Simulation summary

At the RPBE level, the Pt$_2$GeSi(010) surface [P2$_1$/m, #11] (5.5 Å slab) shows a vacuum work function of 4.5 eV. According to r2SCAN meta-GGA, a (11-20) film of WC (about 9 Å thick, with P for the outermost C) has a vacuum work function of 5.1 eV. At the MS2 level, a 2D sheet of NbSSe [P6$_3$mc, #186] (4-layer-thick film) (remark: doubtful) shows a vacuum work function of 6.0 eV. At the DFT (PBE) level, the AgAl$_3$(010) surface [C2/m, #12] (8.9 Å slab) shows a vacuum work function of 4.0 eV.